Task: estimate the DFT-PBEsol result for TiTaWGa (F-43m).
Answer: longitudinal wave speed c$_{L}$ in a polycrystal 4.614 km/s, polycrystalline shear wave velocity 2.092 km/s and θ$_{D}$ from the mean sound velocity 279.3 K

Q: What does PET-OMat-S (machine-learned potential) give for cubic VRuSb (F$\bar{4}$3m) (in the VFeSb lattice)?
A: The longitudinal wave speed c$_{L}$ in a polycrystal is 5.992 km/s, the polycrystalline shear wave velocity is 2.240 km/s and the θ$_{D}$ from the mean sound velocity is 299.5 K.

Q: What does DFT-PBEsol give for orthorhombic La$_{2}$ZnCu$_{3}$ (Pmm2)?
A: The longitudinal wave speed c$_{L}$ in a polycrystal is 3.624 km/s, the polycrystalline shear wave velocity is 1.617 km/s and the θ$_{D}$ from the mean sound velocity is 199.0 K.

Q: What does EAM (force field) give for MgZrPtAg (F-43m)?
A: The longitudinal wave speed c$_{L}$ in a polycrystal is 4.539 km/s, the polycrystalline shear wave velocity is 1.931 km/s and the θ$_{D}$ from the mean sound velocity is 245.1 K.